Simulation summary

CoCu3Al8 in C222; PBEsol (remark: doubtful); DOS within ~0.4 eV of EF 0.389 states/eV per atom
Cs4MgCdSi2 in C2/m; PBEsol; lowest ω_opt(Γ) (< 0 if imaginary) 35.98 cm^-1
NiPtO4 in P-3m1, -2% strain applied along the [0001] axis; r2SCAN+rVV10; average lateral strain 0.175 %
NbMoAl6 in P4/mmm; MACE-MPA-0 (machine-learned potential); ΔHf -0.38 eV per atom